DFT results

Cu4 Pd5 W1 in P4/mmm by r2SCAN+SOC -> density of states within about 0.4 eV of the Fermi level 0.674 states/eV per atom
B2 Cr1 O6 Zn1 in R-3 by r2SCAN (remark: doubtful: the average over energy may be far from the value at the Fermi level itself, and can even change the other way) -> density of states within about 0.4 eV of the Fermi level 0.196 states/eV per atom, spin polarisation near the Fermi level 99.17 %
Pd7 Y1 in Fm-3m, Ca_Y defect, 1/4 substitution by GAM -> density of states within about 0.4 eV of the Fermi level 1.176 states/eV per atom
F4 Mg1 Pd1, (010)-oriented slab, ~13 Å slab cut parallel to {110} of the tetragonal parent structure, with H occupying the outermost F sites by r2SCAN -> work function 6.06 eV
ilmenite-type ZnGeO3 in R-3, (10-11) facet, 8.2 Å thick layer by HSE06 -> surface energy 1.37 J/m2
F6 K1 Sb1 in Fm-3m, (001) facet, 13.6 Å thick layer by PBEsol+D3(BJ) -> surface energy 0.15 J/m2
Cr1 P1 Pd1 in P-62m, (10-10) facet, 16.4 Å thick layer by PBEsol+DMFT -> largest lasting moment of a d shell in the paramagnet 4.006 μB, largest instantaneous moment of a d shell 4.145 μB
delafossite CuInO2 in R-3m by mTASK -> calculated widest gap near the Fermi level 1.180 eV, calculated gap between filled and empty levels 1.180 eV
ordered TaSe1.5Te0.5 in P-6m2, As_Se defect (site 3 of 3), 1/18 substitution by rev-vdW-DF2 -> substitution energy 1.62 eV
Cu1 Ni1 Sc1 in Cmcm by PBEsol (remark: without LO-TO splitting) -> top optical phonon 264 cm-1
Fe6 Ga1 Mn1 in P-6m2, Ga_Fe^{×} defect (site 2 of 2), periodic cell with 24 atoms by r2SCAN+rVV10 -> density of states within about 0.4 eV of the Fermi level 0.645 states/eV per atom, spin polarisation near the Fermi level -48.66 %, net spin moment of the cell 57.38 μB, largest spin moment on one atom 3.830 μB
Pd4 Si4 Sr1, (100)-oriented slab, around 8 Å in thickness, indices relative to the ordered structure's axes, outermost Pd exchanged for Cu by HSE06 -> calculated band gap 0.00 eV
Fe5 Ga1 in C2/m, (100) facet, 6.9 Å thick layer by PBEsol -> surface energy 2.79 J/m2
Hf2 Se6 Zr1 in P-31m by rev-vdW-DF2 -> volume 24.9 Å³/atom
C6 Hf4 Mo1 Nb1 in Amm2 by PBEsol -> volume 11.6 Å³/atom
Ag6 Pt7 in R-3m by r2SCAN -> energy of formation -0.02 eV/atom
CaZn2P2 in P-3m1, Ge substituting for P, 1 in 12 by MACE-MPA-0 (machine-learned potential) -> substitution energy 1.49 eV
SrH4O2I2 in C2/m by r2SCAN -> calculated widest gap near the Fermi level 4.798 eV, calculated gap between filled and empty levels 4.798 eV
ordered PbSnSTe0.5Se0.5 in C2/m by N12 -> energy of formation -0.35 eV/atom
Cu1 Sn4 in P4/nbm by HSEsol -> calculated band gap 0.00 eV
Cu3 Ge1 in P6_3/mmc, Ag_Cu defect, 1/18 substitution by r2SCAN -> substitution energy 0.63 eV
Pd1 Pt2 Se6 in P-31m, two-dimensional crystal, 1-layer slab by r2SCAN+D3(BJ) -> ionization energy 5.85 eV
FeCoNi in Pnma by HISS -> density of states within about 0.4 eV of the Fermi level 0.252 states/eV per atom, spin polarisation near the Fermi level -14.08 %, largest spin moment on one atom 3.193 μB
Mo1 N4 Ta3 in P2/m, (110) facet, 10.0 Å thick layer by HSE06 -> work function 4.31 eV